Pt₆TiY (space group P4/mmm) by r²SCAN => plasma energy (a) 3.6 eV, plasma energy (c) 3.6 eV
La₂N₂Te (space group C2/c) by r²SCAN => electronic permittivity 9.34, ionic permittivity 15.7, refractive index 3.06, birefringence 0.155, reflectance below the gap 0.257, electronic polarisability 19.3 Å³ per formula unit
LaAs₂ (space group P2₁/c), negative charge carriers (e⁻) by HSE06 with spin–orbit coupling => highest power factor over relaxation time (300 K) 6.9 ×10¹⁰ W/(m K² s), highest power factor over relaxation time (600 K) 17 ×10¹⁰ W/(m K² s), highest power factor over relaxation time (900 K) 28 ×10¹⁰ W/(m K² s)
CuAu-type InMg by r²SCAN => strongest Raman line efficiency 0 ×10⁻⁹ per cm per sr, total Raman efficiency 0 ×10⁻⁹ per cm per sr